DFT results

compound	space group	system	method	electron effective mass m* [m₀]
ordered In₀.₁₂₅Ga₀.₇₅Al₀.₁₂₅N	#8	+1.5% uniaxial strain parallel to [100]	DFT-PBEsol	0.16